DFT results

mBEEF gives a two-dimensional crystal of Hf3TiS5Se3 in Cm, monoclinic (thickness 1 layer) a directionally averaged hole effective mass (harmonic mean) of 0.306 mₑ.
DFT-PBEsol gives Ga2Al3PAs4 in Imm2, orthorhombic (remark: doubtful: it relaxed to a cell whose proportions differ from the given one's by over 8%) a directionally averaged hole effective mass (harmonic mean) of 0.203 mₑ.
DFT-r2SCAN predicts that La3AlGa4SnO14 in P3 has a directionally averaged hole effective mass (harmonic mean) of 3.625 mₑ and a mixing energy relative to La3Ga5SnO14 and La3Al5SnO14 in the P321 structure of -1.061 meV atom⁻¹.
sX-LDA gives Cu4Zn2SiGeS8 in C2 a directionally averaged hole effective mass (harmonic mean) of 0.577 mₑ.
HISS predicts that CsBr2F in P4/mmm (remark: doubtful) has a directionally averaged hole effective mass (harmonic mean) of 2.052 mₑ.
r²SCAN+D3(BJ) predicts that ZrSe2Br2 in P-1, triclinic has a directionally averaged hole effective mass (harmonic mean) of 1.504 mₑ.
DFT (LDA) gives SrBiO2Cl in P21/m, monoclinic a directionally averaged hole effective mass (harmonic mean) of 1.553 mₑ.
r²SCAN+D3(BJ)-ATM predicts that ordered GaAs0.8Sb0.2 in I-4, tetragonal has a directionally averaged hole effective mass (harmonic mean) of 0.103 mₑ.
r²SCAN+rVV10+SOC gives TlInTiF6 in Cm a directionally averaged hole effective mass (harmonic mean) of 2.218 mₑ.
HISS+SOC gives Ba2MgB2S6 in C2/m, monoclinic (remark: doubtful) a directionally averaged hole effective mass (harmonic mean) of 0.759 mₑ.
DFT-PBEsol gives yttrium arsenate in P6222, hexagonal (remark: doubtful) a directionally averaged hole effective mass (harmonic mean) of 3.601 mₑ.
SCAN+rVV10 gives RbTlAu2I4 in I222, orthorhombic a directionally averaged hole effective mass (harmonic mean) of 1.555 mₑ.
DFT-PBEsol predicts that Ba6Mg6As5PH6 in P31m, trigonal has a directionally averaged hole effective mass (harmonic mean) of 0.454 mₑ and a mixing energy relative to BaMgAsH and BaMgPH in the P3m1 structure of 0.442 meV atom⁻¹.
rVV10 predicts that InGaSTe in R3m has a directionally averaged hole effective mass (harmonic mean) of 0.208 mₑ, a VRH shear modulus G of 14.47 GPa, an aggregate Young's modulus Y (VRH) of 37.16 GPa, a C11 of 65.50 GPa and a C12 of 20.29 GPa.
HSE06+D3 predicts that a two-dimensional crystal of LaH2I in R-3m, rhombohedral (thickness 1 layer) (remark: doubtful: two programs disagree under rVV10) has a directionally averaged hole effective mass (harmonic mean) of 0.993 mₑ.
DFT (LDA) predicts that TlAgMnSnBr6 in R3, rhombohedral has a directionally averaged hole effective mass (harmonic mean) of 0.742 mₑ, a highest spin moment of any atom of 4.183 μB, a magnetocrystalline anisotropy energy (positive for an easy axis) of -0.014 meV atom⁻¹, a K_u of -0.078 MJ/m³ and an orbital magnetic moment μ_L of the most magnetic species of 0.020 μB.